DFT results

Q: What does HSE06 give for a vanadium dopant on a Si site in C40 chromium disilicide in P6222 (1 in every 18 substituted) (remark: doubtful: it includes the strain energy of another functional's geometry)?
A: The substitutional energy is 0.96 eV.